isolated slab with 6 metal-atom layers built from bulk antipolar Pbca HfO₂ in the (010) orientation, indexed with a = 10.0 Å, b = 5.2 Å, c = 5.0 Å, clean slab biaxially strained by +1.5% by r2SCAN+rVV10 (remark: not checked against measurements) -> polar displacement of the cations relative to the anions in the film's middle (in-plane magnitude) 0.053 Å, polar displacement of the cations relative to the anions in the film's middle (out-of-plane magnitude) 0.000 Å